PET-OMat-S (machine-learned potential) gives SnGeSbGaTe5 (P3m1) (remark: doubtful: it includes the strain energy of another functional's geometry) an E_mix (ref. Ge2SbGaTe5 and Sn2SbGaTe5, both P3m1) of 2.220 meV atom⁻¹.